formula	system	method	remark	¹⁷O quadrupole coupling C_Q (eQV_zz/h) [MHz]
underdense amorphous InGaZnO4 of density 5.53 g/cm³	O atom (bonded to 1 In, 1 Ga and 1 Zn; 3.14 Å from the defect) at an O vacancy holding one H (charge +1; as H on metal; the missing O was bonded to 2 In, 1 Ga and 1 Zn; nearest metals Ga at 1.7 Å, Zn at 2.0 Å, In at 2.6 Å, In at 2.9 Å and Ga at 3.2 Å)	HSE06 on r2SCAN geometries	such values missed their lab check; a learned potential made the glass	6.04